DFT results

- zinc diarsenide (ZnAs2) in P21/c, Ga dopant on a Zn site (Ga_Zn) (site 1 of 2), 1/16 substitution: HSE06 (remark: doubtful) substitution energy 0.79 eV
- V3Te2 in I4/mmm, freestanding sheet, 1L: rVV10 density of states within about 0.2 eV of the Fermi level 0.764 states/eV per atom
- ordered Cd0.2Hg0.8Se0.8Te0.2(100) slab in I-4m2, slab thickness = 4.4 Å: vdW-DF-cx (remark: doubtful: it includes the strain energy of another functional's geometry) surface energy 0.26 J/m²
- Mg4TiSiO8 in C2/m, neutral Mg vacancy (6-fold site), 28-atom cell, from the pure elements: r²SCAN+D3(BJ)-ATM formation energy 9.21 eV